Hf3TaSe8, neutral Se vacancy (site 4 of 4) in a sheet, 36-atom cell | DFT (r2SCAN) | electron work function 4.97 eV
Ca3PdAl3Ge2 (calcium palladium aluminum germanide) (No. 189), (10-10) surface, film thickness 6.0 Å | r2SCAN+SOC | electron work function 3.34 eV
NbAu2 (Cmcm), (001) surface, 12.0 Å film | hybrid DFT (HSE06) | electron work function 4.91 eV
MoAl intermetallic (No. 227), (110) surface, film thickness 4.4 Å | DFT (r2SCAN) | electron work function 4.55 eV
Mg4In3Ga2 intermetallic (No. 12), (100) surface, film thickness 9.2 Å | DFT (PBEsol) | electron work function 3.98 eV
ordered LaCuGe0.5Sn0.5 (No. 187), (11-20) surface, film thickness 6.6 Å | r2SCAN+SOC | electron work function 3.70 eV
TiPd intermetallic, (100) film, thickness ≈ 11 Å, Ni substituted for the outermost Pd | hybrid DFT (HSE06) | electron work function 3.99 eV
Zr2Pd3NiAl2 intermetallic (No. 156), (11-20) surface, film thickness 4.2 Å | r2SCAN+rVV10 | electron work function 4.40 eV
Ta2NbAl2 intermetallic, (100) film, thickness t ≈ 14 Å (ordered-cell indices), Zn substitution at the outermost Al sites | DFT (PBEsol) | electron work function 4.33 eV
WPt12 intermetallic (No. 204), (001) surface, film thickness 3.7 Å | GAM | electron work function 5.19 eV
La3In2Ge, (10-10) film, about 9 Å thick (on the ordered crystal's own axes) | hybrid DFT (HSE06) (remark: doubtful: this k-mesh is coarse for a metal) | electron work function 2.97 eV
WCrB2 (tungsten chromium boride) (No. 109), (110) surface, film thickness 4.3 Å | hybrid DFT (HSE06) | electron work function 4.74 eV
ZrSeTe (C2/m), sheet, 2 layers | TM | electron work function 5.04 eV
Rh3GeBi2 (No. 36), (010) surface, film thickness 10.1 Å | r2SCAN+D3(BJ) | electron work function 4.56 eV
CrRu2Zn intermetallic (No. 123), (110) surface, film thickness 6.1 Å | DFT (PBEsol) | electron work function 4.87 eV
Sc2ZnGa intermetallic (No. 225), (110) surface, film thickness 7.0 Å | DFT (r2SCAN) | electron work function 4.02 eV